Computed values

Ba3SrAu2O4I2 (#8) by r²SCAN → mean distance from Ba to its 3 nearest neighbours 2.583 Å, mean distance from Sr to its 3 nearest neighbours 2.470 Å